With DFT-PBE, we obtain for tetragonal Al3CuCo (I4mm, No. 107) (+2% biaxial (001) strain at constant perpendicular cell length) an average DOS within approximately ±0.2 eV of the Fermi level of 0.401 states/eV per atom, an E_strained − E_unstrained of 9.038 meV/atom and a direction-averaged in-plane stress σip (positive for tension) of 5.163 GPa.

Calculations on half-Heusler InLiGe with DFT-r2SCAN (remark: doubtful) yield an average DOS within approximately ±0.2 eV of the Fermi level of 0.008 states/eV per atom.